Hf4MoGe3 (I4/mcm, #140) | DFT (r2SCAN) | interband imaginary permittivity ε″ at 0.5 eV 60 | interband imaginary permittivity ε″ at 0.75 eV 45 | interband imaginary permittivity ε″ at 1 eV 35 | interband imaginary permittivity ε″ at 1.25 eV 30 | interband imaginary permittivity ε″ at 1.5 eV 23 | interband imaginary permittivity ε″ at 2 eV 17
Zn2Ga5Al4 (P-1) | DFT (r2SCAN) | interband imaginary permittivity ε″ at 0.5 eV 286 | interband imaginary permittivity ε″ at 0.75 eV 115 | interband imaginary permittivity ε″ at 1 eV 65 | interband imaginary permittivity ε″ at 1.25 eV 51 | interband imaginary permittivity ε″ at 1.5 eV 41 | interband imaginary permittivity ε″ at 2 eV 19
Ca3YS4 (Cmmm, #65) | DFT (r2SCAN) | interband imaginary permittivity ε″ at 3 eV 0.19 | interband imaginary permittivity ε″ at 5 eV 4.2
SmCoSi3 (I4mm, #107) | DFT (r2SCAN) | interband imaginary permittivity ε″ at 0.5 eV 39 | interband imaginary permittivity ε″ at 0.75 eV 32 | interband imaginary permittivity ε″ at 1 eV 23 | interband imaginary permittivity ε″ at 1.25 eV 27 | interband imaginary permittivity ε″ at 1.5 eV 35 | interband imaginary permittivity ε″ at 2 eV 26